{"formula": "(001)-oriented NaCl-type GdP surface", "case": "slab thickness = 11.3 Å", "xc": "PBEsol", "density of states N(E) averaged over approximately E_F ± 0.2 eV [states/eV per atom]": 0.087, "largest on-site spin moment [Bohr magnetons]": 6.803}
{"formula": "ordered K2.5Li0.5Sb", "sg": "R-3m", "xc": "optB86b-vdW", "formation energy per atom [eV atom⁻¹]": -0.47}
{"formula": "Mg4Bi3", "sg": "I-43d", "case": "neutral Mg-on-Bi antisite, 28-atom cell", "xc": "r²SCAN+SOC", "density of states N(E) averaged over approximately E_F ± 0.4 eV [states/eV per atom]": 0.299}
{"formula": "(110)-oriented IrCoGe2 surface", "sg": "Fm-3m", "case": "slab thickness = 4.2 Å", "xc": "PBEsol", "density of states N(E) averaged over approximately E_F ± 0.2 eV [states/eV per atom]": 0.717, "largest on-site spin moment [Bohr magnetons]": 0.000}
{"formula": "(100)-oriented Zr5FePt2 surface", "sg": "Pbam", "case": "slab thickness = 10.7 Å", "xc": "N12", "vacuum work function [eV]": 2.82}
{"formula": "Zr2Ge", "case": "(100) surface slab, thickness ~8 Å, Sn replacing the outermost Ge atoms", "xc": "PBEsol", "⟨d_NN⟩ [Å]": 2.811, "thickness d from the bottommost to the topmost atom [Å]": 7.019, "distance from a substituted site to the nearest host atom in the film [Å]": 2.921}
{"formula": "Au3Cd5", "sg": "C2/c", "case": "Sn-on-Cd substitution (6-fold site), site fraction 1/20", "xc": "optPBE-vdW", "remark": "doubtful", "density of states N(E) averaged over approximately E_F ± 0.4 eV [states/eV per atom]": 0.279}
{"formula": "Sr3TiAl2O9", "sg": "P-3m1", "case": "neutral O vacancy (next to 2 Al), supercell size: 45 atoms", "xc": "r2SCAN", "average outward breathing displacement of the defect's nearest neighbours [Å]": 0.220, "displacement d_max of the most displaced host atom [Å]": 0.221}
{"formula": "ordered In0.875Ga0.125As0.5Sb0.5", "sg": "Pm", "case": "P-on-As substitution (site 4 of 4), site fraction 1/8", "xc": "PET-OMat-S (machine-learned potential)", "substitution energy [eV]": 0.07}
{"formula": "(100)-oriented MoIrAl surface", "sg": "Imma", "case": "slab thickness = 13.7 Å", "xc": "r2SCAN", "⟨d_NN⟩ [Å]": 2.523, "vertical distance between the film's topmost and bottommost nuclei [Å]": 12.15, "minimum nearest-neighbour distance [Å]": 2.454}
{"formula": "Co3Ge4", "sg": "C2/m", "xc": "r2SCAN", "formation energy per atom [eV atom⁻¹]": 0.00}
{"formula": "(001)-oriented RuIr surface", "sg": "Pmma", "case": "slab thickness = 4.7 Å", "xc": "r2SCAN", "⟨d_NN⟩ [Å]": 2.616, "vertical distance between the film's topmost and bottommost nuclei [Å]": 2.812, "minimum nearest-neighbour distance [Å]": 2.616}
{"formula": "HgZn2S3", "case": "(11-20) surface slab, slab thickness of about 8 Å, surface indexed in the ordered cell", "xc": "PBEsol+D3(BJ)", "computed band-gap energy [eV]": 1.62}
{"formula": "(11-20)-oriented LuTeH surface", "sg": "P-6m2", "case": "slab thickness = 7.7 Å", "xc": "HISS", "electron affinity χ [eV]": 3.24}
{"formula": "(11-20)-oriented MgYNi2Si2 surface", "sg": "P-3m1", "case": "slab thickness = 6.0 Å", "xc": "HSE06", "remark": "doubtful: it includes the strain energy of another functional's geometry", "surface energy γ [J m-2]": 1.58}
{"formula": "(10-11)-oriented YAgSSe surface", "sg": "R-3m", "case": "slab thickness = 11.2 Å", "xc": "r2SCAN", "surface energy γ [J m-2]": 0.81}
{"formula": "Ag5Se2S", "sg": "Imm2", "case": "(100) surface, 4.4 Å film", "xc": "PBEsol", "⟨d_NN⟩ [Å]": 2.489, "vertical distance between the film's topmost and bottommost nuclei [Å]": 3.134, "minimum nearest-neighbour distance [Å]": 2.452}
{"formula": "Nb3WSe8", "case": "sheet", "xc": "r2SCAN", "density of states N(E) averaged over approximately E_F ± 0.4 eV [states/eV per atom]": 0.496}
{"formula": "(10-10)-oriented Ca2IrZn6 surface", "sg": "P-3m1", "case": "slab thickness = 9.6 Å", "xc": "PET-OMat-S (machine-learned potential)", "surface energy γ [J m-2]": 0.66}
{"formula": "Cs2SnCl4I2", "sg": "I4/mmm", "xc": "HSE06", "volume per atom [A^3/atom]": 38.3}
{"formula": "Ag3Ga2", "case": "(0001) film, about 11 Å thick, with Sn for the outermost Ga", "xc": "PBEsol", "remark": "doubtful: the cells may differ in a second way, such as a distortion that only some of them made, so their differences needn't come from the stated change", "vacuum work function [eV]": 4.27}
{"formula": "WRuGe2", "sg": "Fm-3m", "xc": "r²SCAN+SOC", "density of states N(E) averaged over approximately E_F ± 0.4 eV [states/eV per atom]": 1.051}
{"formula": "SrGeSe3", "sg": "C2/m", "case": "neutral Sr vacancy, 30 atoms per supercell, pure elements as reference", "xc": "LDA", "remark": "doubtful: it includes the strain energy of another functional's geometry", "defect formation enthalpy ΔH_f [eV]": 5.88}
{"formula": "TaRh", "sg": "P2/m", "xc": "r2SCAN", "lattice constant a [Å]": 4.838, "b lattice parameter [Å]": 2.834, "lattice parameter c [Å]": 7.114, "density [g cm⁻³]": 15.03, "⟨d_NN⟩ [Å]": 2.742, "interaxial angle β in the conventional cell [deg]": 105.2}
{"formula": "BaNiO2", "sg": "Cmcm", "case": "(100) surface, 14.1 Å film", "xc": "HSE06", "computed band-gap energy [eV]": 1.68}
{"formula": "ordered LaZn2In0.25Ga0.75", "sg": "Fmm2", "xc": "PBEsol", "formation energy per atom [eV atom⁻¹]": -0.40}
{"formula": "CuGaGe", "sg": "F-43m", "xc": "r²SCAN+SOC", "remark": "doubtful: it includes the strain energy of another functional's geometry", "formation energy per atom [eV atom⁻¹]": 0.03}
{"formula": "Be4CoAl", "sg": "F-43m", "case": "Pd-on-Co substitution, site fraction 1/8", "xc": "LDA", "computed largest energy gap near the Fermi level [eV]": 0.413, "computed energy gap between occupied and unoccupied states [eV]": 0.000}
{"formula": "TaNb2Mo5", "sg": "I4/mmm", "xc": "HSE06", "density of states N(E) averaged over approximately E_F ± 0.2 eV [states/eV per atom]": 0.446}
{"formula": "(11-20)-oriented AuSnAs surface", "sg": "P3m1", "case": "slab thickness = 3.9 Å", "xc": "HSE06", "computed band-gap energy [eV]": 0.00}
{"formula": "(110)-oriented HfZr2NbN4 surface", "sg": "P4/mmm", "case": "slab thickness = 4.5 Å", "xc": "PBEsol", "vacuum work function [eV]": 2.90}
{"formula": "Ba2Sr7", "sg": "P-31m", "xc": "r2SCAN", "lattice constant a [Å]": 7.566, "lattice parameter c [Å]": 10.63}